DFT results

[DFT (r2SCAN)] tetragonal HfZr4C4 (space group #87): Hf 5d electron count per atom (filled states) = 2.7, Zr 4d electron count per atom (filled states) = 2.8, C 2p electron count per atom (filled states) = 3.3, mean energy of the filled carbon 2p states measured from the Fermi level = -2.93 eV
[r2SCAN+rVV10] monoclinic Ba6BiAs2P (space group #14): Ba 5p electron count per atom (filled states) = 6.0, VBM-referenced center of mass of the occupied Ba 5p partial DOS = -13.23 eV, Bi 6s electron count per atom (filled states) = 1.8, VBM-referenced center of mass of the occupied Bi 6s partial DOS = -9.15 eV, Bi 6p electron count per atom (filled states) = 4.9, VBM-referenced center of mass of the occupied Bi 6p partial DOS = -0.61 eV
[DFT (r2SCAN)] trigonal SrCmIO6 (space group #163): occupation number n_6d per Cm atom = 1.1, centroid of the occupied Cm 6d PDOS (VBM set to zero) = -3.51 eV, occupation number n_5f per Cm atom = 7.1, centroid of the occupied Cm 5f PDOS (VBM set to zero) = -1.11 eV, I 5p electron count per atom (filled states) = 1.4, VBM-referenced center of mass of the occupied I 5p partial DOS = -6.68 eV
[DFT (r2SCAN)] tetragonal SrCa2Pt2 (space group #127): Pt 5d electron count per atom (filled states) = 9.5, mean energy of the filled platinum 5d states measured from the Fermi level = -2.71 eV
[DFT (r2SCAN)] cubic MgNbRhZn (space group #216): Nb 4d electron count per atom (filled states) = 4.8, mean energy of the filled niobium 4d states measured from the Fermi level = -2.09 eV, Rh 4d electron count per atom (filled states) = 8.4, mean energy of the filled rhodium 4d states measured from the Fermi level = -2.80 eV, Zn 3d electron count per atom (filled states) = 9.9, mean energy of the filled zinc 3d states measured from the Fermi level = -7.37 eV
[r2SCAN+rVV10] triclinic C26H20Mn2N4O12P2 (space group #2): C 2p electron count per atom (filled states) = 2.5, VBM-referenced center of mass of the occupied C 2p partial DOS = -6.03 eV, P 3p electron count per atom (filled states) = 1.1, VBM-referenced center of mass of the occupied P 3p partial DOS = -7.32 eV, O 2p electron count per atom (filled states) = 4.9, VBM-referenced center of mass of the occupied O 2p partial DOS = -5.00 eV
[r2SCAN+rVV10] monoclinic C13H9N7O8S2Zn (space group #15): N 2p electron count per atom (filled states) = 3.1, VBM-referenced center of mass of the occupied N 2p partial DOS = -5.92 eV, H 1s electron count per atom (filled states) = 0.6, VBM-referenced center of mass of the occupied H 1s partial DOS = -6.83 eV, S 3p electron count per atom (filled states) = 3.7, VBM-referenced center of mass of the occupied S 3p partial DOS = -3.64 eV
[DFT (r2SCAN)] tetragonal SrRuZnP (space group #129): Ru 4d electron count per atom (filled states) = 7.6, mean energy of the filled ruthenium 4d states measured from the Fermi level = -2.91 eV, Zn 3d electron count per atom (filled states) = 10, mean energy of the filled zinc 3d states measured from the Fermi level = -7.22 eV, P 3p electron count per atom (filled states) = 3.8, mean energy of the filled phosphorus 3p states measured from the Fermi level = -4.33 eV
[r2SCAN+rVV10] BaCeAg2Br8 (space group P-1): Ag 4d electron count per atom (filled states) = 9.9, VBM-referenced center of mass of the occupied Ag 4d partial DOS = -2.39 eV, Ba 5p electron count per atom (filled states) = 6.0, VBM-referenced center of mass of the occupied Ba 5p partial DOS = -12.34 eV, Ce 5d electron count per atom (filled states) = 2.0, Ce 4f electron count per atom (filled states) = 1.0
[DFT (r2SCAN)] orthorhombic Zr2NiN (space group #63): Zr 4d electron count per atom (filled states) = 2.8, mean energy of the filled zirconium 4d states measured from the Fermi level = -3.03 eV, Ni 3d electron count per atom (filled states) = 8.8, mean energy of the filled nickel 3d states measured from the Fermi level = -2.55 eV, N 2p electron count per atom (filled states) = 4.1, mean energy of the filled nitrogen 2p states measured from the Fermi level = -5.02 eV
[r2SCAN+U] Li2CrV(P2O7)2 (space group P1): O 2p electron count per atom (filled states) = 5.0, VBM-referenced center of mass of the occupied O 2p partial DOS = -4.51 eV
[DFT (r2SCAN)] monoclinic Pb2O(SeO4) (space group #12): O 2p electron count per atom (filled states) = 4.9, VBM-referenced center of mass of the occupied O 2p partial DOS = -2.81 eV
[DFT (r2SCAN)] hexagonal Mg3Pt3CuZn2 (space group #189): Pt 5d electron count per atom (filled states) = 9.3, mean energy of the filled platinum 5d states measured from the Fermi level = -3.47 eV, Cu 3d electron count per atom (filled states) = 9.9, mean energy of the filled copper 3d states measured from the Fermi level = -3.22 eV, Zn 3d electron count per atom (filled states) = 10, mean energy of the filled zinc 3d states measured from the Fermi level = -7.61 eV
[DFT (r2SCAN)] monoclinic AgZn2WO6 (space group #12): Ag 4d electron count per atom (filled states) = 9.4, VBM-referenced center of mass of the occupied Ag 4d partial DOS = -3.38 eV, Zn 3d electron count per atom (filled states) = 9.9, VBM-referenced center of mass of the occupied Zn 3d partial DOS = -5.14 eV, W 5d electron count per atom (filled states) = 3.1, VBM-referenced center of mass of the occupied W 5d partial DOS = -5.11 eV
[DFT (r2SCAN)] monoclinic ZnSnF4 (space group #15): Zn 3d electron count per atom (filled states) = 10, VBM-referenced center of mass of the occupied Zn 3d partial DOS = -4.52 eV, Sn 5s electron count per atom (filled states) = 1.9, VBM-referenced center of mass of the occupied Sn 5s partial DOS = -3.38 eV, Sn 5p electron count per atom (filled states) = 0.7, VBM-referenced center of mass of the occupied Sn 5p partial DOS = -4.57 eV
[r2SCAN+U] V4O7F5 (space group P1): V 3d electron count per atom (filled states) = 2.8, VBM-referenced center of mass of the occupied V 3d partial DOS = -4.60 eV, O 2p electron count per atom (filled states) = 4.6, VBM-referenced center of mass of the occupied O 2p partial DOS = -3.67 eV, F 2p electron count per atom (filled states) = 5.6, VBM-referenced center of mass of the occupied F 2p partial DOS = -4.67 eV
[DFT (r2SCAN)] tetragonal Pt12InSn3 (space group #123): Pt 5d electron count per atom (filled states) = 9.0, mean energy of the filled platinum 5d states measured from the Fermi level = -3.35 eV, In 5s electron count per atom (filled states) = 1.2, mean energy of the filled indium 5s states measured from the Fermi level = -6.31 eV, In 5p electron count per atom (filled states) = 2.0, mean energy of the filled indium 5p states measured from the Fermi level = -4.82 eV
[DFT (r2SCAN)] cubic CaLaAgGa (space group #216): La 5d electron count per atom (filled states) = 2.4, mean energy of the filled lanthanum 5d states measured from the Fermi level = -1.76 eV, La 4f electron count per atom (filled states) = 0.1, mean energy of the filled lanthanum 4f states measured from the Fermi level = -1.20 eV, Ag 4d electron count per atom (filled states) = 9.8, mean energy of the filled silver 4d states measured from the Fermi level = -4.86 eV
[DFT (r2SCAN)] tetragonal CoPd6Zn (space group #123): Co 3d electron count per atom (filled states) = 7.5, mean energy of the filled cobalt 3d states measured from the Fermi level = -2.76 eV, Pd 4d electron count per atom (filled states) = 9.4, mean energy of the filled palladium 4d states measured from the Fermi level = -2.74 eV, Zn 3d electron count per atom (filled states) = 10, mean energy of the filled zinc 3d states measured from the Fermi level = -6.99 eV
[r2SCAN+U] monoclinic CaFe2F10 (space group #7): Fe 3d electron count per atom (filled states) = 5.4, VBM-referenced center of mass of the occupied Fe 3d partial DOS = -5.48 eV, F 2p electron count per atom (filled states) = 5.6, VBM-referenced center of mass of the occupied F 2p partial DOS = -2.37 eV
[DFT (r2SCAN)] BaLa4Ag5 (space group P4/mmm): Ag 4d electron count per atom (filled states) = 9.8, mean energy of the filled silver 4d states measured from the Fermi level = -5.03 eV
[r2SCAN+rVV10] tetragonal Rb3Sb2OCl10 (space group #139): Rb 4p electron count per atom (filled states) = 6.0, mean energy of the filled rubidium 4p states measured from the Fermi level = -10.36 eV, Sb 5s electron count per atom (filled states) = 1.3, mean energy of the filled antimony 5s states measured from the Fermi level = -9.97 eV, Sb 5p electron count per atom (filled states) = 1.4, mean energy of the filled antimony 5p states measured from the Fermi level = -5.78 eV
[r2SCAN+U] monoclinic KPuVO5 (space group #15): V 3d electron count per atom (filled states) = 2.9, VBM-referenced center of mass of the occupied V 3d partial DOS = -4.33 eV, O 2p electron count per atom (filled states) = 4.7, VBM-referenced center of mass of the occupied O 2p partial DOS = -3.20 eV
[DFT (r2SCAN)] cubic Y6In2CO (space group #225): Y 4d electron count per atom (filled states) = 1.9, mean energy of the filled yttrium 4d states measured from the Fermi level = -2.31 eV, In 5s electron count per atom (filled states) = 1.1, mean energy of the filled indium 5s states measured from the Fermi level = -5.95 eV, In 5p electron count per atom (filled states) = 2.6, mean energy of the filled indium 5p states measured from the Fermi level = -1.87 eV